Simulation summary

SrPd2Ga (P63/mmc)
functional: SevenNet-l3i5 (machine-learned potential)
B_0: 61 GPa

Nb3Au (P4/mmm, tetragonal), Cd(Au), 1 in 8
functional: DFT-LDA
remark: doubtful: it includes the strain energy of another functional's geometry
energy of substitution: 0.7 eV

RbK2NbO4 (I-42m, tetragonal), (100) face, 5.9 Å film
functional: DFT (PBEsol)
average nearest-neighbour interatomic distance: 2.144 Å
slab thickness between the outermost nuclei: 4.746 Å
separation of the closest pair of atoms: 1.850 Å

Cu2HfS2Se (C2/m, monoclinic)
functional: MACE-MPA-0 (machine-learned potential)
lowest zone-centre optic mode frequency (negative when imaginary): 46.52 cm-1